Crystal & Functional & Valence band offset of Ag$_{2}$GeS$_{3}$ with respect to Nb$_{2}$O$_{5}$ [eV] & Conduction band offset of Ag$_{2}$GeS$_{3}$ with respect to Nb$_{2}$O$_{5}$ [eV] \\
\hline
Ag$_{2}$GeS$_{3}$(100) [Cmc2$_{1}$]/Nb$_{2}$O$_{5}$(001) [C2/c] & r²SCAN+rVV10 with HSE06 band edges & 2.75 & 0.261 \\